an adlayer of SiF on Ni-terminated δ-Ni2Si(100) (axes b < a < c), 1.05 nm² cell by RPBE//rev-vdW-DF2 (remark: not checked against measurements; the surface itself rearranges) → coverage-dependent average formation energy per adsorbate, θ = 12.4 nm⁻², relative to HF, SiH4 and H2 in the gas phase -1.07 eV, coverage-dependent average formation energy per adsorbate, θ = 13.4 nm⁻², relative to HF, SiH4 and H2 in the gas phase -0.96 eV
adlayer of Cp on Si-terminated C54-TiSi2(111), simulation cell of 1.36 nm² in the surface plane by RPBE//rev-vdW-DF2 (remark: not checked against measurements) → adlayer formation energy per adsorbate at 1.5/nm², with gaseous CH4 and H2 as reference states 6.88 eV, adlayer formation energy per adsorbate at 2.2/nm², with gaseous CH4 and H2 as reference states 6.97 eV, adlayer formation energy per adsorbate at 2.9/nm², with gaseous CH4 and H2 as reference states 7.04 eV, adlayer formation energy per adsorbate at 3.7/nm², with gaseous CH4 and H2 as reference states 7.12 eV, adlayer formation energy per adsorbate at 4.4/nm², with gaseous CH4 and H2 as reference states 7.30 eV
an adlayer of SiH on Si-terminated tetragonal MoSi2(112), 1.24 nm² cell by r²SCAN+rVV10//rev-vdW-DF2 (remark: not checked against measurements; the surface itself rearranges) → adlayer formation energy per adsorbate at 13.7/nm², with gaseous SiH4 and H2 as reference states -0.01 eV
Al(CH3)-covered Mo(321), simulation cell of 1.11 nm² in the surface plane by rev-vdW-DF2 (remark: not checked against measurements) → average formation energy per adsorbate at a coverage of 10.8 nm⁻², relative to bulk Al and gas-phase CH4 and H2 -0.61 eV, average formation energy per adsorbate at a coverage of 11.7 nm⁻², relative to bulk Al and gas-phase CH4 and H2 -0.46 eV, average formation energy per adsorbate at a coverage of 12.6 nm⁻², relative to bulk Al and gas-phase CH4 and H2 -0.29 eV
an adlayer of CoCp on Co/Si-terminated CoSi2(110), 1.21 nm² cell by rev-vdW-DF2 (remark: not checked against measurements) → average formation energy per adsorbate at a coverage of 0.8 nm⁻², relative to bulk Co and gas-phase CH4 and H2 4.14 eV, average formation energy per adsorbate at a coverage of 1.6 nm⁻², relative to bulk Co and gas-phase CH4 and H2 4.22 eV, average formation energy per adsorbate at a coverage of 2.5 nm⁻², relative to bulk Co and gas-phase CH4 and H2 4.42 eV, average formation energy per adsorbate at a coverage of 3.3 nm⁻², relative to bulk Co and gas-phase CH4 and H2 4.61 eV
BH-covered Ir(211), simulation cell of 1.09 nm² in the surface plane by RPBE//rev-vdW-DF2 → adlayer formation energy per adsorbate at 20.1/nm², with gaseous BH3 and H2 as reference states -1.35 eV, adlayer formation energy per adsorbate at 21.0/nm², with gaseous BH3 and H2 as reference states -1.28 eV, adlayer formation energy per adsorbate at 21.9/nm², with gaseous BH3 and H2 as reference states -1.22 eV, adlayer formation energy per adsorbate at 23.8/nm², with gaseous BH3 and H2 as reference states -1.09 eV
CH2CHCH2 overlayer on NiSi(010) (mixed Ni/Si termination, b < a < c), simulation cell of 1.16 nm² in the surface plane by rev-vdW-DF2 (remark: not checked against measurements; the surface itself rearranges) → adlayer formation energy per adsorbate at 1.7/nm², with gaseous CH4 and H2 as reference states 1.61 eV
Ru(10-15) with an adlayer of O atoms, simulation cell of 1.35 nm² in the surface plane by RPBE//rev-vdW-DF2 (remark: the surface itself rearranges) → average formation energy per adsorbate at a coverage of 21.4 nm⁻², relative to gas-phase O2 -1.27 eV